First-principles data

r2SCAN+rVV10 predicts that a surface Zr atom (bonded to 7 O, and to N of the adsorbate; 1.4 Å below the adsorbate-free surface's top heavy atom) beside the adsorbed product of the step O-H* + Ta(NMe2)5 → O-Ta(NMe2)4* + HNMe2 on ZrO2(001) (monoclinic, hydroxylated, bridging OH at 7.5 nm⁻²) (adsorbed at an areal density of 0.93/nm²) (remark: the product may have lower forms) has a length of the shortest zirconium–oxygen bond of 2.03 Å, a largest bond length d(Zr–O) of 2.35 Å and a Zr–N bond length to the adsorbate of 2.66 Å.